DFT results

InGaZnO<sub>4</sub> with an amorphous structure, O atom (bonded to 3 In, 1 Ga and 1 Zn; 2.63 Å from the defect) at interstitial H (charge -1; as H on metal; nearest metals Zn at 1.7 Å, In at 1.9 Å, Zn at 2.4 Å, In at 3.1 Å and Ga at 3.5 Å) by LAK on r²SCAN geometries (remark: such values missed their lab check; a learned potential made the glass; usually not the lowest form at this charge) => ¹⁷O quadrupole coupling constant (C_Q) -1.22 MHz